Calculated properties

BaHgO₂ [R3̄m], uniaxially strained by +2.4% along [11̄00], zero transverse strain by PBE -> electron effective mass 0.58 m0
ZnV₂O₆ (zinc metavanadate) [C2] by PBEsol -> electron effective mass 3.35 m0
SnPbO3 [Amm2], -3.6% biaxial strain in the (001) plane by PBEsol -> electron effective mass 0.28 m0
GeBi₂Sb₂Te₇ [P3̄m1] by r2SCAN -> electron effective mass 0.09 m0
SrInAlO₄ [R3m] by PBEsol -> electron effective mass 0.30 m0
rhombohedral sodium metaniobate [R3c], ε_[0001] = -1.5%, uniaxial by optB86b-vdW (remark: doubtful) -> electron effective mass 0.97 m0
Bi₂Te₂Se, nanosheet, biaxial in-plane strain ε = +0.8% by WC -> electron effective mass 0.09 m0
ordered Si₀.₅Ge₂.₅N₄ [Pm], (001) in-plane biaxial strain of -1.5% by LAK -> electron effective mass 0.31 m0
Pb₃HfSn₂O₉ [Cmmm], keeping the Pb₃HfTi₂O₉ lattice by PBEsol (remark: doubtful) -> electron effective mass 0.27 m0
Sn3S4Se2 [Cm] by mBJ -> electron effective mass 0.43 m0
cubic potassium hexabromostannate(IV) [Fm3̄m], (001) in-plane biaxial strain of -1.6% by r2SCAN -> electron effective mass 0.33 m0
LaYTa₂O₈ [P2], +4.5% shear deformation between [010] and [100] by PBE (remark: doubtful) -> electron effective mass 1.83 m0
ordered WS₀.₅Se₁.₅ [P3m1], (0001) in-plane biaxial strain of -1.2% by GFN1-xTB (tight binding) (remark: doubtful: it relaxed to a cell whose proportions differ from the given one's by over 8%) -> electron effective mass 0.54 m0
Cs₄SnS₄ [P4̄3m] by LDA -> electron effective mass 0.63 m0
PbI₂ (plumbous iodide), nanosheet by LDA -> electron effective mass 0.23 m0
Ge4Se3Te [Pm] by SCAN -> electron effective mass 0.28 m0